DFT results

| Compound | Symmetry | Functional | Formation energy [eV per atom] |
|---|---|---|---|
| monoclinic Nd<sub>7</sub>Fe<sub>4</sub>B<sub>9</sub> | No. 12 | PBE | -0.01 |
| orthorhombic Na<sub>3</sub>VP<sub>2</sub>Cl<sub>2</sub> | No. 42 | PBE | -0.73 |